Calculated properties

Q: What does r2SCAN on HSE06 geometries give for substitutional Li on the In site (LiIn) in cubic In₂O₃ (q = -1, S = 1/2, 6-fold coordinated In site with a mean O–In distance of 2.19 Å, approximate C1 symmetry) (remark: this charge is never the stable one)?
A: The total spin population on the In atoms is -0.03 electrons, the total spin population on the Li atoms is 0.00 electrons and the total spin population on the O atoms is 1.03 electrons.